{"formula": "Ba3MgSb2O9", "sg": "P-3m1", "xc": "r²SCAN", "phonon free energy F_ph(50 K) [meV per atom]": 57, "phonon free energy F_ph(100 K) [meV per atom]": 55, "phonon free energy F_ph(200 K) [meV per atom]": 45, "phonon free energy F_ph(298 K) [meV per atom]": 25, "phonon free energy F_ph(600 K) [meV per atom]": -71, "phonon free energy F_ph(1000 K) [meV per atom]": -256}
{"formula": "cubic lithium zinc phosphide", "sg": "F-43m", "xc": "r²SCAN", "phonon free energy F_ph(50 K) [meV per atom]": 47, "phonon free energy F_ph(100 K) [meV per atom]": 46, "phonon free energy F_ph(200 K) [meV per atom]": 34, "phonon free energy F_ph(298 K) [meV per atom]": 13, "phonon free energy F_ph(600 K) [meV per atom]": -91, "phonon free energy F_ph(1000 K) [meV per atom]": -287}
{"formula": "rhombohedral ZnGa₄As₄S", "sg": "R3m", "xc": "r²SCAN", "phonon free energy F_ph(50 K) [meV per atom]": 34, "phonon free energy F_ph(100 K) [meV per atom]": 30, "phonon free energy F_ph(200 K) [meV per atom]": 12, "phonon free energy F_ph(298 K) [meV per atom]": -16, "phonon free energy F_ph(600 K) [meV per atom]": -146, "phonon free energy F_ph(1000 K) [meV per atom]": -376}
{"formula": "Sr3VN3", "sg": "Cmcm", "xc": "r²SCAN", "phonon free energy F_ph(50 K) [meV per atom]": 50, "phonon free energy F_ph(100 K) [meV per atom]": 48, "phonon free energy F_ph(200 K) [meV per atom]": 33, "phonon free energy F_ph(298 K) [meV per atom]": 10, "phonon free energy F_ph(600 K) [meV per atom]": -100, "phonon free energy F_ph(1000 K) [meV per atom]": -304}
{"formula": "tetragonal Li₂BaSiS₄", "sg": "I-42m", "xc": "r²SCAN", "phonon free energy F_ph(50 K) [meV per atom]": 46, "phonon free energy F_ph(100 K) [meV per atom]": 43, "phonon free energy F_ph(200 K) [meV per atom]": 29, "phonon free energy F_ph(298 K) [meV per atom]": 6, "phonon free energy F_ph(600 K) [meV per atom]": -106, "phonon free energy F_ph(1000 K) [meV per atom]": -311}
{"formula": "triclinic Rb₂CuCr₄O₁₄·2H₂O", "sg": "P-1", "xc": "r²SCAN", "phonon free energy F_ph(50 K) [meV per atom]": 107, "phonon free energy F_ph(100 K) [meV per atom]": 104, "phonon free energy F_ph(200 K) [meV per atom]": 91, "phonon free energy F_ph(298 K) [meV per atom]": 72, "phonon free energy F_ph(600 K) [meV per atom]": -19, "phonon free energy F_ph(1000 K) [meV per atom]": -190}
{"formula": "hexagonal Rb₃Rh₂Br₉", "sg": "P6₃/mmc", "xc": "r2SCAN+rVV10", "phonon free energy F_ph(50 K) [meV per atom]": 19, "phonon free energy F_ph(100 K) [meV per atom]": 11, "phonon free energy F_ph(200 K) [meV per atom]": -19, "phonon free energy F_ph(298 K) [meV per atom]": -60, "phonon free energy F_ph(600 K) [meV per atom]": -232, "phonon free energy F_ph(1000 K) [meV per atom]": -519}
{"formula": "MnGaSe3", "sg": "Cmc21", "xc": "r2SCAN+rVV10", "phonon free energy F_ph(50 K) [meV per atom]": 28, "phonon free energy F_ph(100 K) [meV per atom]": 23, "phonon free energy F_ph(200 K) [meV per atom]": 1, "phonon free energy F_ph(298 K) [meV per atom]": -32, "phonon free energy F_ph(600 K) [meV per atom]": -175, "phonon free energy F_ph(1000 K) [meV per atom]": -425}
{"formula": "tetragonal Fe₇Co", "sg": "P4/mmm", "xc": "r²SCAN", "phonon free energy F_ph(50 K) [meV per atom]": 42, "phonon free energy F_ph(100 K) [meV per atom]": 40, "phonon free energy F_ph(200 K) [meV per atom]": 29, "phonon free energy F_ph(298 K) [meV per atom]": 7, "phonon free energy F_ph(600 K) [meV per atom]": -100, "phonon free energy F_ph(1000 K) [meV per atom]": -302}
{"formula": "BaLaGa3O7", "sg": "Cmm2", "xc": "r²SCAN", "phonon free energy F_ph(50 K) [meV per atom]": 61, "phonon free energy F_ph(100 K) [meV per atom]": 59, "phonon free energy F_ph(200 K) [meV per atom]": 47, "phonon free energy F_ph(298 K) [meV per atom]": 27, "phonon free energy F_ph(600 K) [meV per atom]": -70, "phonon free energy F_ph(1000 K) [meV per atom]": -256}
{"formula": "orthorhombic yttrium oxyfluoride", "sg": "Pbca", "xc": "r²SCAN", "phonon free energy F_ph(50 K) [meV per atom]": 56, "phonon free energy F_ph(100 K) [meV per atom]": 55, "phonon free energy F_ph(200 K) [meV per atom]": 45, "phonon free energy F_ph(298 K) [meV per atom]": 28, "phonon free energy F_ph(600 K) [meV per atom]": -65, "phonon free energy F_ph(1000 K) [meV per atom]": -245}
{"formula": "monoclinic YScSi₂O₇", "sg": "C2", "xc": "r²SCAN", "phonon free energy F_ph(50 K) [meV per atom]": 86, "phonon free energy F_ph(100 K) [meV per atom]": 85, "phonon free energy F_ph(200 K) [meV per atom]": 79, "phonon free energy F_ph(298 K) [meV per atom]": 66, "phonon free energy F_ph(600 K) [meV per atom]": -5, "phonon free energy F_ph(1000 K) [meV per atom]": -153}
{"formula": "ErRhSi", "sg": "Pnma", "xc": "r²SCAN", "phonon free energy F_ph(50 K) [meV per atom]": 33, "phonon free energy F_ph(100 K) [meV per atom]": 29, "phonon free energy F_ph(200 K) [meV per atom]": 11, "phonon free energy F_ph(298 K) [meV per atom]": -18, "phonon free energy F_ph(600 K) [meV per atom]": -150, "phonon free energy F_ph(1000 K) [meV per atom]": -383}
{"formula": "orthorhombic Sc₃AsSe₂", "sg": "Immm", "xc": "r²SCAN", "phonon free energy F_ph(50 K) [meV per atom]": 31, "phonon free energy F_ph(100 K) [meV per atom]": 28, "phonon free energy F_ph(200 K) [meV per atom]": 11, "phonon free energy F_ph(298 K) [meV per atom]": -18, "phonon free energy F_ph(600 K) [meV per atom]": -147, "phonon free energy F_ph(1000 K) [meV per atom]": -379}
{"formula": "LiNbO3-type magnesium metastannate", "xc": "r²SCAN", "phonon free energy F_ph(50 K) [meV per atom]": 72, "phonon free energy F_ph(100 K) [meV per atom]": 71, "phonon free energy F_ph(200 K) [meV per atom]": 65, "phonon free energy F_ph(298 K) [meV per atom]": 51, "phonon free energy F_ph(600 K) [meV per atom]": -24, "phonon free energy F_ph(1000 K) [meV per atom]": -178}
{"formula": "tetragonal Na₂CaP₄O₁₂", "sg": "P4/nbm", "xc": "r²SCAN", "phonon free energy F_ph(50 K) [meV per atom]": 93, "phonon free energy F_ph(100 K) [meV per atom]": 92, "phonon free energy F_ph(200 K) [meV per atom]": 84, "phonon free energy F_ph(298 K) [meV per atom]": 70, "phonon free energy F_ph(600 K) [meV per atom]": -3, "phonon free energy F_ph(1000 K) [meV per atom]": -151}